DFT-PBE run on Ga3AlN2P2 in P3m1, No. 156, carbon substitutional on nitrogen (next to 3 Al and 1 Ga), 1/8 substitution (remark: doubtful: it includes the strain energy of another functional's geometry) finished: substitution energy E_sub = 1.60 eV